Computed values

Task: estimate the harmonic transition-state theory on r2SCAN+rVV10//rev-vdW-DF2 result for the decomposition of chemisorbed or physisorbed AlHCl to surface-bound AlCl and H on Al/Rh-terminated RhAl(110) (remark: the same calculation in rev-vdW-DF2 missed its lab check on barriers).
Answer: log10(k_rev/s⁻¹) at 300 °C, per site at unit coverages 12.1

Q: What does harmonic transition-state theory on r2SCAN+rVV10//rev-vdW-DF2 give for the dissociation of adsorbed Ti(CH3)Cl2 into adsorbed TiCl2 and CH3 on Si-terminated C49 TiSi2(021) (lattice parameters a < c < b) (remark: the same calculation in rev-vdW-DF2 missed its lab check on barriers)?
A: The log10(k_rev/s⁻¹) at 300 °C, per site at unit coverages is 3.9.

Q: What does harmonic transition-state theory on r2SCAN+rVV10//rev-vdW-DF2 give for the reaction H2* → 2 H* on Ru(0001) precovered with 2.9 tmm per nm² (1.02 nm² cell, tmm: trimethylenemethane) (remark: the same calculation in rev-vdW-DF2 missed its lab check on clean surfaces' barriers)?
A: The log10(k_rev/s⁻¹) at 300 °C, per site at unit coverages is 7.6 and the log10 of the reactive sticking coefficient at 300 °C, neglecting site blocking by the layer is 0.0.

Task: estimate the harmonic transition-state theory on r2SCAN+rVV10//rev-vdW-DF2 result for the reaction Si2H6* → 2 SiH3* on Mo(110) precovered with 5.3 Cl per nm² (1.12 nm² cell) (remark: the same calculation in rev-vdW-DF2 missed its lab check on clean surfaces' barriers; the layer rearranges into a higher form than its reference, and a lower one may exist).
Answer: log10(k_rev/s⁻¹) at 300 °C, per site at unit coverages -0.2 and log10 of the reactive sticking coefficient at 300 °C, neglecting site blocking by the layer 0.0

Task: estimate the harmonic transition-state theory on rev-vdW-DF2 result for the dissociation of adsorbed CH3NH2 into adsorbed CH2NH2 and H on Mo/N-terminated β-Mo2N(001) (remark: this method missed its lab check on barriers; the program warned about an electronic state).
Answer: log10(k_rev/s⁻¹) at 300 °C, per site at unit coverages 4.1

Q: What does harmonic transition-state theory on RPBE//rev-vdW-DF2 give for the decomposition of adsorbed Al(acac)I2 to adsorbed Al(acac)I plus one I adatom on the Al/Co termination of CoAl(110) (acac: acetylacetonate) (remark: a pose with a barely broken bond is lower; the barrier may be far too high, as the path may not begin at the reactant's lowest pose)?
A: The log10(k_rev/s⁻¹) at 300 °C, per site at unit coverages is -5.5.

Q: What does harmonic transition-state theory on rev-vdW-DF2 give for the elementary step SiN* → N* + Si* on the Ni-terminated (100) surface of δ-phase Ni2Si in the b < a < c axis setting (remark: this method missed its lab check on barriers; the surface itself rearranges)?
A: The log10(k_rev/s⁻¹) at 300 °C, per site at unit coverages is 7.9.

Task: estimate the harmonic transition-state theory on RPBE//rev-vdW-DF2 result for the reaction SiH4* → SiH3* + H* on Co/Si-terminated CoSi(100) precovered with 8.5 Cl per nm² (1.17 nm² cell) (remark: the surface itself rearranges).
Answer: log10(k_rev/s⁻¹) at 300 °C, per site at unit coverages 8.0 and log10 of the reactive sticking coefficient at 300 °C, neglecting site blocking by the layer -18.6

Q: What does harmonic transition-state theory on r2SCAN+rVV10//rev-vdW-DF2 give for the reaction of adsorbed TaCl5 with adsorbed Al to form adsorbed TaCl4 and adsorbed AlCl on the Al-terminated (110) facet of Al3Ta (remark: the same calculation in rev-vdW-DF2 missed its lab check on barriers; the program warned about an electronic state; a lower path, on which other bonds change too, may exist)?
A: The log10(k_rev/s⁻¹) at 300 °C, per site at unit coverages is -2.8.

Q: What does harmonic transition-state theory on RPBE//rev-vdW-DF2 give for HI* dissociation to H* and I* on the N/Ti-terminated TiN(100) surface (remark: the saddle is mainly another motion than the bond's breaking)?
A: The log10(k_rev/s⁻¹) at 300 °C, per site at unit coverages is 2.2 and the log₁₀ of the surface reaction probability per collision from the gas phase at 300 °C is -2.5.

Q: What does harmonic transition-state theory on r2SCAN+rVV10//rev-vdW-DF2 give for the surface reaction TiI4* + AlH2* → AlH2I* + TiI3* on the Al-terminated γ-TiAl(110) surface (remark: the same calculation in rev-vdW-DF2 missed its lab check on barriers; a bond is so stretched that an adsorbate may be little more than its pieces; the energy of spin polarization is rev-vdW-DF2's; the path may rise further; only an estimate, as no saddle converged; the slab's lower magnetic state isn't used)?
A: The log10(k_rev/s⁻¹) at 300 °C, per site at unit coverages is -4.4.

Task: estimate the harmonic transition-state theory on optB88-vdW//rev-vdW-DF2 result for the reaction CHOH* → COH* + H* on Si-terminated NbSi2(10-12) (remark: the same calculation in rev-vdW-DF2 missed its lab check on barriers).
Answer: log10(k_rev/s⁻¹) at 300 °C, per site at unit coverages 6.5

Task: estimate the harmonic transition-state theory on RPBE//rev-vdW-DF2 result for *Al(CH3)3Cl + *RuCl3 → *Al(CH3)2Cl + *Ru(CH3)Cl3 on Al-terminated RuAl(100) (remark: close to its periodic image, so may depend on the cell's size; the barrier may be far too high, as the path may not begin at the reactant's lowest pose; only an estimate, as no saddle converged).
Answer: log10(k_rev/s⁻¹) at 300 °C, per site at unit coverages -4.6

Task: estimate the harmonic transition-state theory on rev-vdW-DF2 result for splitting of chemisorbed SiHI3 into adsorbed SiI3 and a hydrogen adatom on Si-terminated WSi2(112) with the tetragonal structure (remark: this method missed its lab check on barriers; further bonds break past the saddle).
Answer: log10(k_rev/s⁻¹) at 300 °C, per site at unit coverages -0.4 and log₁₀ of the surface reaction probability per collision from the gas phase at 300 °C 0.0

Task: estimate the harmonic transition-state theory on RPBE//rev-vdW-DF2 result for dissociation of adsorbed OSiO into adsorbed SiO and an adsorbed O atom on Si-terminated PtSi(011) (axes b < a < c) (remark: the surface itself rearranges).
Answer: log10(k_rev/s⁻¹) at 300 °C, per site at unit coverages 11.4

Task: estimate the harmonic transition-state theory on r2SCAN+rVV10//rev-vdW-DF2 result for the reaction SiI* + H* → HI* + Si* on Si-terminated tetragonal MoSi2(112) precovered with 7.3 Si per nm² (1.24 nm² cell) (remark: the same calculation in rev-vdW-DF2 missed its lab check on clean surfaces' barriers; an adsorbed state may be short-lived; the surface itself rearranges; the layer rearranges into a lower form than its reference; the search may have missed a lower arrangement of the layer; only an estimate, as no saddle converged).
Answer: log10(k_rev/s⁻¹) at 300 °C, per site at unit coverages 0.9

Task: estimate the harmonic transition-state theory on r2SCAN+rVV10//rev-vdW-DF2 result for dissociation of adsorbed I2 into 2 adsorbed I atoms on Al/Ir-terminated IrAl(110) (remark: the same calculation in rev-vdW-DF2 missed its lab check on barriers; no saddle, as the path falls straight to the products; a reactant or product has no intact minimum).
Answer: log10(k_rev/s⁻¹) at 300 °C, per site at unit coverages -12.4

Q: What does harmonic transition-state theory on optB88-vdW//rev-vdW-DF2 give for the elementary step Ta(CH3)3* + * → Ta(CH3)2* + CH3* on Si-terminated TaSi2(10-12) (remark: the same calculation in rev-vdW-DF2 missed its lab check on barriers)?
A: The log10(k_rev/s⁻¹) at 300 °C, per site at unit coverages is 5.2.

Q: What does harmonic transition-state theory on RPBE//rev-vdW-DF2 give for the reaction Cu(CH3N(CH3)CH2CH(CH2)O)(dmap)* → Cu(dmap)* + CH3N(CH3)CH2CH(CH2)O* on Al-terminated θ-CuAl2(001) (dmap: 1-dimethylamino-2-propoxide) (remark: the surface itself rearranges; the barrier may be too low, as DFT didn't follow the whole path)?
A: The log10(k_rev/s⁻¹) at 300 °C, per site at unit coverages is 0.3.

Task: estimate the harmonic transition-state theory on RPBE//rev-vdW-DF2 result for AlCl3* → AlCl2* + Cl* on W(110) (remark: a pose with a barely broken bond is lower; it probably has a faster way to split).
Answer: log10(k_rev/s⁻¹) at 300 °C, per site at unit coverages 11.9

Q: What does harmonic transition-state theory on r2SCAN+rVV10//rev-vdW-DF2 give for the NiSi(111) surface reaction SiCl2N(C(CH3)(NCH(CH3)2))(CH(CH3)2) → SiClN(C(CH3)(NCH(CH3)2))(CH(CH3)2) + Cl (Ni/Si termination, all species adsorbed) (remark: the same calculation in rev-vdW-DF2 missed its lab check on barriers; the surface itself rearranges; the barrier may be too low, as DFT didn't follow the whole path)?
A: The log10(k_rev/s⁻¹) at 300 °C, per site at unit coverages is 2.6.

Task: estimate the harmonic transition-state theory on r2SCAN+rVV10//rev-vdW-DF2 result for Ta(CH3)3(NH2)Cl2* + H* → Ta(CH3)2(NH2)Cl2* + CH4* on the N-terminated ε-TaN(10-11) surface (remark: the same calculation in rev-vdW-DF2 missed its lab check on barriers; the barrier may be far too high, as the path may not begin at the reactant's lowest pose; the path may not begin at the reactant's pose).
Answer: log10(k_rev/s⁻¹) at 300 °C, per site at unit coverages -16.3

Task: estimate the harmonic transition-state theory on RPBE//rev-vdW-DF2 result for the reaction Rh(acac)(cod)* → Rh(acac)* + cod* on Rh(111) (acac: acetylacetonate, cod: 1,5-cyclooctadiene) (remark: the path may rise further; only an estimate, as no saddle converged).
Answer: log10(k_rev/s⁻¹) at 300 °C, per site at unit coverages 1.3 and log₁₀ of the surface reaction probability per collision from the gas phase at 300 °C -27.8

Task: estimate the harmonic transition-state theory on r2SCAN+rVV10//rev-vdW-DF2 result for AlHF2* → AlF2* + H* on Ir(111) (remark: the same calculation in rev-vdW-DF2 missed its lab check on barriers; no saddle was found on the path).
Answer: log10(k_rev/s⁻¹) at 300 °C, per site at unit coverages 13.0 and log₁₀ of the surface reaction probability per collision from the gas phase at 300 °C 0.0

Task: estimate the harmonic transition-state theory on RPBE//rev-vdW-DF2 result for the reaction SiH2I2* → SiHI2* + H* on Si-terminated CoSi2(111) (remark: the saddle is mainly another motion than the bond's breaking).
Answer: log10(k_rev/s⁻¹) at 300 °C, per site at unit coverages 2.4 and log₁₀ of the surface reaction probability per collision from the gas phase at 300 °C -9.0

Task: estimate the harmonic transition-state theory on r2SCAN+rVV10//rev-vdW-DF2 result for *TiCl4 + *AlH3 → *AlH3Cl + *TiCl3 on Al-terminated Al3Ti(110) (remark: the same calculation in rev-vdW-DF2 missed its lab check on barriers; may include the slab's own magnetism).
Answer: log10(k_rev/s⁻¹) at 300 °C, per site at unit coverages 6.9

Task: estimate the harmonic transition-state theory on r2SCAN+rVV10//rev-vdW-DF2 result for the elementary step RuO3* → RuO2* + O* on the Ru/Si-terminated (110) surface of RuSi in the CsCl structure type (remark: the same calculation in rev-vdW-DF2 missed its lab check on barriers; the surface itself rearranges; only an estimate, as no saddle converged; a reactant or product has no intact minimum).
Answer: log10(k_rev/s⁻¹) at 300 °C, per site at unit coverages 4.6

Task: estimate the harmonic transition-state theory on optB88-vdW//rev-vdW-DF2 result for the reaction cyclo[C(CH2CH3)(SiI)CHCHCHCH]* → (EtCp)* + SiI* on Si-terminated IrSi(011) (axes b < a < c) (remark: the same calculation in rev-vdW-DF2 missed its lab check on barriers; an adsorbate has partly split).
Answer: log10(k_rev/s⁻¹) at 300 °C, per site at unit coverages 4.0

Q: What does harmonic transition-state theory on rev-vdW-DF2 give for the surface reaction acac(ads) + O(ads) → CH3C(O)CHC(CH2)O(ads) + OH(ads) on Cu(111) (acac: acetylacetonate) (remark: this method missed its lab check on barriers)?
A: The log10(k_rev/s⁻¹) at 300 °C, per site at unit coverages is 8.2.

Task: estimate the harmonic transition-state theory on optB88-vdW//rev-vdW-DF2 result for the reaction TiI3* → TiI2* + I* on Si/Ti-terminated Ti5Si3(0001) (remark: the same calculation in rev-vdW-DF2 missed its lab check on barriers; the program warned about an electronic state; the saddle is mainly another motion than the bond's breaking).
Answer: log10(k_rev/s⁻¹) at 300 °C, per site at unit coverages 7.5

Q: What does harmonic transition-state theory on RPBE//rev-vdW-DF2 give for SiCl(CH3)3* → Si(CH3)3* + Cl* on Ni(111)?
A: The log10(k_rev/s⁻¹) at 300 °C, per site at unit coverages is 1.4 and the log₁₀ of the surface reaction probability per collision from the gas phase at 300 °C is -16.6.

Q: What does harmonic transition-state theory on rev-vdW-DF2 give for the reaction Al(MeCp)I2* → Al(MeCp)I* + I* on Al/Sc-terminated Al3Sc(111) (remark: this method missed its lab check on barriers; an adsorbate has partly split)?
A: The log10(k_rev/s⁻¹) at 300 °C, per site at unit coverages is 10.2.